DFT results

RbEuV2O7 (space group R3)
functional: DFT-r2SCAN
theoretical density: 3.63 g cm⁻³
ΔE vs. competing phases: 42 meV per atom
crystal binding energy relative to isolated atoms: 5.66 eV/atom